DFT results

AsTe [Fm-3m], (111)-plane biaxial strain: -0.5% by LDA (remark: doubtful) => density of states within about 0.2 eV of the Fermi level 0.528 states/eV per atom, mean Fermi velocity 14.87 10⁵ m/s